Calculated properties

Calculations on KScHf2O6 [Amm2] with PET-OMAD-S+D3(BJ) (machine-learned potential) yield an atomic volume of 13.3 Å3/atom.